{"compound": "amorphous In2O3", "system": "O atom (neighbours In at 2.07 Å (which has 5 O), In at 2.17 Å (6 O), In at 2.24 Å (6 O); 2.66 Å from the defect) at an O vacancy (charge +2; the missing O was bonded to 4 In; nearest metals In at 2.1 Å, In at 2.2 Å, In at 2.3 Å, In at 2.7 Å and In at 3.5 Å), 1 eV broadening, energy scale calibrated to ZnO's measured peak", "method": "LAK with a full core hole on r²SCAN geometries", "remark": "such values missed their lab check; a learned potential made the glass; the structure isn't a minimum in HSE06; includes a lasting rearrangement of the glass", "onset of the O K-edge absorption (where the cross-section reaches 0.25 Mb) [eV]": 530.71, "centroid of the O K-edge absorption (over 528 to 548 eV) [eV]": 538.16, "peak energy of the O K-edge absorption (1st of 4 peaks) [eV]": 533.2, "peak energy of the O K-edge absorption (2nd of 4 peaks) [eV]": 535.7, "peak energy of the O K-edge absorption (3rd of 4 peaks) [eV]": 538.6, "peak energy of the O K-edge absorption (4th of 4 peaks) [eV]": 541.0}
{"compound": "amorphous oxide of In and Zn in the atomic ratio 1:3", "system": "O atom (neighbours Zn at 1.96 Å (which has 4 O), Zn at 2.05 Å (4 O), In at 2.07 Å (5 O), Zn at 2.36 Å (5 O), Zn at 2.44 Å (5 O)), pristine structure from quench run 2, 1 eV line broadening, absolute energy scale set by the measured peak of ZnO", "method": "r²SCAN with a full core hole", "remark": "such values missed their lab check; a learned potential made the glass", "onset of the O K-edge absorption (where the cross-section reaches 0.25 Mb) [eV]": 531.63, "centroid of the O K-edge absorption (over 528 to 548 eV) [eV]": 538.35, "peak energy of the O K-edge absorption (1st of 2 peaks) [eV]": 533.6, "peak energy of the O K-edge absorption (2nd of 2 peaks) [eV]": 544.9}
{"compound": "reduced-density amorphous InGaZnO4 (ρ = 5.53 g cm⁻³)", "system": "O atom (neighbours Ga at 1.88 Å (which has 4 O), In at 2.12 Å (5 O), In at 2.18 Å (5 O); 2.89 Å from the defect) at an O vacancy (charge +2; the missing O was bonded to 3 In; nearest metals In at 2.3 Å, In at 2.4 Å, In at 3.0 Å, Ga at 3.5 Å and In at 3.6 Å), 1 eV smearing, energy calibration from the experimental ZnO peak position", "method": "r²SCAN with half a core hole", "remark": "such values missed their lab check; a learned potential made the glass; includes a lasting rearrangement of the glass", "onset of the O K-edge absorption (where the cross-section reaches 0.25 Mb) [eV]": 530.66, "centroid of the O K-edge absorption (over 528 to 548 eV) [eV]": 538.36, "peak energy of the O K-edge absorption (1st of 2 peaks) [eV]": 533.8, "peak energy of the O K-edge absorption (2nd of 2 peaks) [eV]": 538.4}
{"compound": "amorphous In-Ga-Zn-O (In:Ga:Zn = 3:1:1)", "system": "O atom (neighbours Ga at 1.82 Å (which has 5 O), Zn at 1.93 Å (4 O), In at 2.11 Å (5 O); 2.78 Å from the defect) at an O vacancy (charge +2; the missing O was bonded to 2 In and 1 Zn; nearest metals In at 2.6 Å, In at 2.6 Å, Zn at 2.9 Å, Ga at 3.1 Å and In at 3.5 Å), 1 eV smearing, energy calibration from the experimental ZnO peak position", "method": "LAK with a full core hole on r²SCAN geometries", "remark": "such values missed their lab check; a learned potential made the glass; includes a lasting rearrangement of the glass", "onset of the O K-edge absorption (where the cross-section reaches 0.25 Mb) [eV]": 531.39, "centroid of the O K-edge absorption (over 528 to 548 eV) [eV]": 538.79, "peak energy of the O K-edge absorption (1st of 3 peaks) [eV]": 534.2, "peak energy of the O K-edge absorption (2nd of 3 peaks) [eV]": 537.0, "peak energy of the O K-edge absorption (3rd of 3 peaks) [eV]": 543.8}
{"compound": "amorphous In-Ga-Zn-O (In:Ga:Zn = 2:1:2)", "system": "O atom (neighbours In at 2.13 Å (which has 5 O), In at 2.20 Å (6 O), In at 2.22 Å (5 O), In at 2.52 Å (6 O); 2.34 Å from the defect) at an O vacancy (charge +2; the missing O was bonded to 3 In and 1 Zn; nearest metals In at 2.1 Å, Zn at 2.1 Å, In at 2.3 Å, In at 2.7 Å and In at 3.3 Å), 1 eV smearing, energy calibration from the experimental ZnO peak position", "method": "r²SCAN with a full core hole", "remark": "such values missed their lab check; a learned potential made the glass", "onset of the O K-edge absorption (where the cross-section reaches 0.25 Mb) [eV]": 530.96, "centroid of the O K-edge absorption (over 528 to 548 eV) [eV]": 538.20, "peak energy of the O K-edge absorption (1st of 4 peaks) [eV]": 532.7, "peak energy of the O K-edge absorption (2nd of 4 peaks) [eV]": 535.5, "peak energy of the O K-edge absorption (3rd of 4 peaks) [eV]": 538.4, "peak energy of the O K-edge absorption (4th of 4 peaks) [eV]": 543.0}
{"compound": "amorphous In-Ga-Zn-O (In:Ga:Zn = 10:1:1)", "system": "O atom (neighbours In at 2.13 Å (which has 5 O), In at 2.16 Å (5 O), In at 2.28 Å (6 O), In at 2.42 Å (5 O); 2.72 Å from the defect) at an O vacancy (charge 0; the missing O was bonded to 4 In; nearest metals In at 1.9 Å, In at 2.1 Å, In at 2.3 Å, In at 2.3 Å and In at 3.4 Å), 1 eV smearing, energy calibration from the experimental ZnO peak position", "method": "r²SCAN with half a core hole", "remark": "such values missed their lab check; a learned potential made the glass", "onset of the O K-edge absorption (where the cross-section reaches 0.25 Mb) [eV]": 530.68, "centroid of the O K-edge absorption (over 528 to 548 eV) [eV]": 537.97, "peak energy of the O K-edge absorption (1st of 4 peaks) [eV]": 531.9, "peak energy of the O K-edge absorption (2nd of 4 peaks) [eV]": 535.4, "peak energy of the O K-edge absorption (3rd of 4 peaks) [eV]": 538.6, "peak energy of the O K-edge absorption (4th of 4 peaks) [eV]": 545.5}
{"compound": "amorphous In-Ga-Zn-O (In:Ga:Zn = 5:1:3)", "system": "O atom (neighbours Zn at 1.98 Å (which has 5 O), Zn at 2.06 Å (4 O), In at 2.13 Å (5 O), In at 2.17 Å (6 O)), pristine structure from quench run 1, 1 eV line broadening, absolute energy scale set by the measured peak of ZnO", "method": "LAK with a full core hole on r²SCAN geometries", "remark": "such values missed their lab check; a learned potential made the glass", "onset of the O K-edge absorption (where the cross-section reaches 0.25 Mb) [eV]": 531.89, "centroid of the O K-edge absorption (over 528 to 548 eV) [eV]": 538.24, "peak energy of the O K-edge absorption (1st of 3 peaks) [eV]": 533.6, "peak energy of the O K-edge absorption (2nd of 3 peaks) [eV]": 536.8, "peak energy of the O K-edge absorption (3rd of 3 peaks) [eV]": 540.8}
{"compound": "amorphous In-Ga-Zn-O (In:Ga:Zn = 1:3:6)", "system": "O atom (of those within 4 Å) whose 1s level changes most at an O vacancy (charge +2)", "method": "r²SCAN with a full core hole", "remark": "such values missed their lab check; a learned potential made the glass; some sites aren't minima in HSE06; some sites include a lasting rearrangement of the glass", "onset of the O K-edge absorption (where the cross-section reaches 0.25 Mb, with 1 eV broadening, calibrated to ZnO's measured peak, mean over the 4 sites where it's bonded to 1 In, 1 Ga and 2 Zn) [eV]": 532.18, "centroid of the O K-edge absorption (over 528 to 548 eV, with 1 eV broadening, calibrated to ZnO's measured peak, mean over 17 sites) [eV]": 538.58, "centroid of the O K-edge absorption (over 528 to 548 eV, with 1 eV broadening, calibrated to ZnO's measured peak, lowest of 17 sites) [eV]": 538.16, "centroid of the O K-edge absorption (over 528 to 548 eV, with 1 eV broadening, calibrated to ZnO's measured peak, highest of 17 sites) [eV]": 539.08, "scatter (1σ) of the centroid of the O K-edge absorption (over 17 sites) [eV]": 0.25, "centroid of the O K-edge absorption (over 528 to 548 eV, with 1 eV broadening, calibrated to ZnO's measured peak, mean over the 3 sites where it's bonded to 2 Ga and 1 Zn) [eV]": 538.66}
{"compound": "amorphous In-Ga-Zn-O (In:Ga:Zn = 5:1:6)", "system": "O atom (neighbours Zn at 1.94 Å (which has 4 O), In at 2.16 Å (6 O), In at 2.20 Å (5 O)), pristine structure from quench run 1, 1 eV line broadening, absolute energy scale set by the measured peak of ZnO", "method": "r²SCAN with half a core hole", "remark": "such values missed their lab check; a learned potential made the glass", "onset of the O K-edge absorption (where the cross-section reaches 0.25 Mb) [eV]": 530.72, "centroid of the O K-edge absorption (over 528 to 548 eV) [eV]": 538.23, "peak energy of the O K-edge absorption (1st of 4 peaks) [eV]": 532.9, "peak energy of the O K-edge absorption (2nd of 4 peaks) [eV]": 536.1, "peak energy of the O K-edge absorption (3rd of 4 peaks) [eV]": 540.0, "peak energy of the O K-edge absorption (4th of 4 peaks) [eV]": 542.2}
{"compound": "amorphous In-Ga-Zn-O (In:Ga:Zn = 1:1:4)", "system": "O atom (neighbours Ga at 1.82 Å (which has 4 O), Zn at 1.97 Å (4 O), In at 2.08 Å (6 O)), pristine structure from quench run 4, 1 eV line broadening, absolute energy scale set by the measured peak of ZnO", "method": "LAK with a full core hole on r²SCAN geometries", "remark": "such values missed their lab check; a learned potential made the glass", "onset of the O K-edge absorption (where the cross-section reaches 0.25 Mb) [eV]": 531.87, "centroid of the O K-edge absorption (over 528 to 548 eV) [eV]": 538.53, "peak energy of the O K-edge absorption (1st of 4 peaks) [eV]": 534.4, "peak energy of the O K-edge absorption (2nd of 4 peaks) [eV]": 537.1, "peak energy of the O K-edge absorption (3rd of 4 peaks) [eV]": 541.1, "peak energy of the O K-edge absorption (4th of 4 peaks) [eV]": 545.5}
{"compound": "amorphous In-Ga-Zn-O (In:Ga:Zn = 4:1:1)", "system": "mean spectrum of 32 random O atoms, no defects, spectrum broadened by 1 eV and calibrated in energy to the experimental ZnO peak", "method": "r²SCAN with a full core hole", "remark": "such values missed their lab check; a learned potential made the glass", "onset of the O K-edge absorption (where the cross-section reaches 0.25 Mb) [eV]": 531.73, "centroid of the O K-edge absorption (over 528 to 548 eV) [eV]": 538.36, "peak energy of the O K-edge absorption (1st of 2 peaks) [eV]": 533.8, "peak energy of the O K-edge absorption (2nd of 2 peaks) [eV]": 537.5}
{"compound": "amorphous In-Ga-Zn-O (In:Ga:Zn = 2:1:1)", "system": "O atom (of a hydroxyl; neighbours In at 2.22 Å (which has 5 O), In at 2.30 Å (6 O), In at 2.45 Å (6 O); H at 0.986 Å; 0.99 Å from the defect) at interstitial H (charge +1; as a hydroxyl; nearest metals In at 2.6 Å, Ga at 2.6 Å, In at 2.6 Å, Ga at 2.6 Å and In at 2.9 Å), 1 eV smearing, energy calibration from the experimental ZnO peak position", "method": "LAK with a full core hole on r²SCAN geometries", "remark": "such values missed their lab check; a learned potential made the glass; includes a lasting rearrangement of the glass", "onset of the O K-edge absorption (where the cross-section reaches 0.25 Mb) [eV]": 533.20, "centroid of the O K-edge absorption (over 528 to 548 eV) [eV]": 538.95, "peak energy of the O K-edge absorption (1st of 2 peaks) [eV]": 535.4, "peak energy of the O K-edge absorption (2nd of 2 peaks) [eV]": 538.2}